DFT results

[DFT-r2SCAN] Au2LaSr (space group P4/mmm, #123): bulk resistivity times mean free path along the axis where the product is largest = 14.0 ×10⁻¹⁶ Ω m²
[DFT-r2SCAN] ZnAg2Sr (space group Cmcm, #63): atomic volume = 23.7 A^3/atom
[DFT-r2SCAN] CeCuGeH (space group P-3m1): V_zz at the Cu nucleus = -0.06 ×10²¹ V/m², η_Q(Cu) = 0.78, magnitude of e²qQ/h at the Cu site = 0.324 MHz, highest nuclear quadrupole resonance frequency of copper = 0.178 MHz, V_zz at the Ge nucleus = 7.32 ×10²¹ V/m², η_Q(Ge) = 0.04
[r2SCAN+rVV10] AuRb3S2 (space group R-3c, #167): distance between the nearest gold and sulfur atoms = 2.31 Å, distance between the nearest rubidium and sulfur atoms = 3.33 Å
[r2SCAN+rVV10] VZrS4 (space group C2/m, #12): orbital-resolved DOS at E_F for Zr 4d (eV⁻¹ per Zr atom) = 0.091, orbital-resolved DOS at E_F for V 3d (eV⁻¹ per V atom) = 0.93, orbital-resolved DOS at E_F for S 3p (eV⁻¹ per S atom) = 0.16
[DFT-r2SCAN] Cu3Ir2 (space group R-3m, #166): reflectance (λ = 450 nm) = 67 %, reflectance (λ = 550 nm) = 70 %, reflectance (λ = 633 nm) = 73 %, reflectance (λ = 650 nm) = 73 %
[DFT-r2SCAN] Pt3TlO4 (space group Fm-3m, #225): hull distance = 0.0 meV atom⁻¹, cohesive energy per atom = 4.49 eV atom⁻¹, density = 12.48 g/cm³, SOC-corrected formation energy = -0.654 eV atom⁻¹
[DFT-r2SCAN] AuPtMg2La (space group I4mm, #107): orbital-resolved DOS at E_F for La 5d (eV⁻¹ per La atom) = 1.03, orbital-resolved DOS at E_F for La 4f (eV⁻¹ per La atom) = 0.13, orbital-resolved DOS at E_F for Pt 5d (eV⁻¹ per Pt atom) = 0.17, orbital-resolved DOS at E_F for Au 5d (eV⁻¹ per Au atom) = 0.059
[DFT-r2SCAN] AuAgO2 (space group I4122, #98): real part of the dielectric constant at a wavelength of 633 nm = 0.73, imaginary permittivity ε″ at 633 nm = 5.9
[r2SCAN+rVV10 shifted to the HSE06 gap] InK3Se3 (space group C2/m, #12): static refractive index n(0) = 2.01, high-frequency dielectric constant ε_∞ = 4.05, index of refraction at 589 nm = 2.12, optical anisotropy Δn in the long-wavelength limit = 0.092, birefringence at 589 nm = 0.116, Abbe value = 12
[DFT-r2SCAN] Nb2BaLi2O7 (space group C2/m, #12): V_zz at the Li nucleus = 0.199 ×10²¹ V/m², η_Q(Li) = 0.02, magnitude of e²qQ/h at the Li site = 0.192 MHz, highest nuclear quadrupole resonance frequency of lithium = 0.096 MHz, V_zz at the Ba nucleus = 1.51 ×10²¹ V/m², η_Q(Ba) = 0.43
[DFT-r2SCAN] Sc6Ge2SiTe3 (space group C2/m, #12): Sc 3d orbital occupancy per atom = 1.8, occupied Sc 3d band centre relative to E_F = -2.08 eV, Ge 4s orbital occupancy per atom = 1.5, occupied Ge 4s band centre relative to E_F = -8.13 eV, Ge 4p orbital occupancy per atom = 3.4, occupied Ge 4p band centre relative to E_F = -1.65 eV
[DFT-r2SCAN] Rh2NiSc (space group P4/mmm, #123): calculated band gap = 0.00 eV
[DFT-r2SCAN] Mg9In2Al (space group P4/mmm): average Bader charge of Mg = 1.16 e, average Bader charge of In = -3.27 e, average Bader charge of Al = -3.88 e
[DFT-r2SCAN] SrOsO5 (space group Cc): DOS effective mass m_d* of the conduction band = 2.4 m_0, CB effective density of states at 300 K = 9.1e+19 cm^-3, energy offset of the second conduction band from the first = 0.14 eV, effective mass of holes = 7.3 m_0, density of states effective mass of holes = 14 m_0, N_v at 300 K = 1.3e+21 cm^-3
[DFT-r2SCAN] Co2MgSi (space group P4/mmm, #123): average Bader charge of Mg = 1.56 e, average Bader charge of Co = -1.01 e, average Bader charge of Si = 0.47 e